Within DFT (r2SCAN), Ni3 S1 [C2/m] (external pressure of 10 GPa) is found to have a density of states within about 0.2 eV of the Fermi level of 0.862 states/eV per atom.
Within DFT (PBEsol), MnFe3PdNi5 [Pmm2] is found to have a density of states within about 0.2 eV of the Fermi level of 1.007 states/eV per atom, a spin polarisation near the Fermi level of -12.05 %, a shear modulus (Hill average) of 75.70 GPa, a Young's modulus (Hill average) of 187.3 GPa, a largest spin moment on one atom of 2.755 μB and a Poisson's ratio (Hill average) of 0.237.
Within DFT (LDA), B4 N2 P1 Sb1 [Cm] is found to have a density of states within about 0.2 eV of the Fermi level of 0.146 states/eV per atom.
Within hybrid DFT (HSE06), Ag4 Au5 Zn1 [P2/m] is found to have a density of states within about 0.2 eV of the Fermi level of 0.232 states/eV per atom.
Mo1 N2 Ti1 [P6<sub>3</sub>/mmc] ([1-100], [0001] shear strain component = +2.25%) was studied in DFT (r2SCAN), where its density of states within about 0.2 eV of the Fermi level equals 0.425 states/eV per atom, its energy relative to the unstrained cell equals 3.450 meV/atom and its shear stress equals 4.959 GPa.
Ag2 Au1 Te2 [C2/m] (+1.2% (010) biaxial strain) was studied in DFT (PBEsol), where its density of states within about 0.2 eV of the Fermi level equals 0.284 states/eV per atom, its energy relative to the unstrained cell equals 0.358 meV/atom and its mean in-plane stress, positive in tension equals 0.114 GPa.
Within LDA+SOC, Se4 Ti5 [I4/m] is found to have a density of states within about 0.2 eV of the Fermi level of 0.767 states/eV per atom.
Within DFT (r2SCAN), C2 Fe2 Sm1 [I4/mmm] (+3% (100) biaxial strain) (remark: doubtful) is found to have a density of states within about 0.2 eV of the Fermi level of 0.982 states/eV per atom, a spin polarisation near the Fermi level of 66.76 % and a largest spin moment on one atom of 5.351 μB.
As2 Ca1 Ni2 [P4/nmm] was studied in SCAN (remark: doubtful: the k-mesh, or the interpolation on it, may be too coarse), where its density of states within about 0.2 eV of the Fermi level equals 0.586 states/eV per atom.
Within r2SCAN+rVV10, Mo2 Se1 [P-3m1] is found to have a density of states within about 0.2 eV of the Fermi level of 0.780 states/eV per atom.
Within vdW-DF-C09, TaCo [Immm] is found to have a density of states within about 0.2 eV of the Fermi level of 0.843 states/eV per atom.
Pt2 S1 Se5 Sn1 [P3m1] was studied in DFT (LDA), where its density of states within about 0.2 eV of the Fermi level equals 0.133 states/eV per atom.
Within DFT (PBEsol), ordered LaP<sub>0.8</sub>Sb<sub>0.2</sub> [Immm] is found to have a density of states within about 0.2 eV of the Fermi level of 0.157 states/eV per atom.
Cr3 Fe1 [Cmcm] was studied in DFT (PBEsol) (remark: doubtful: the cells may be in different spin or electronic states, so their differences needn't come from the stated change), where its density of states within about 0.2 eV of the Fermi level equals 1.151 states/eV per atom.
Within mBEEF, S2 Se4 Ti2 V1 [P3m1] (in the Nb<sub>2</sub>VS<sub>2</sub>Se<sub>4</sub> lattice) is found to have a density of states within about 0.2 eV of the Fermi level of 0.116 states/eV per atom, a spin polarisation near the Fermi level of 57.62 % and a largest spin moment on one atom of 1.328 μB.
Within revTPSS, Ag1 Lu1 Si1 [P-62m] ([1-100], [11-20] shear strain component = +1.12%) is found to have a density of states within about 0.2 eV of the Fermi level of 0.150 states/eV per atom.